Simulation summary

Task: estimate the r2SCAN+D4 result for BeCu2SiS4 [I-42m].
Answer: ε(0) 9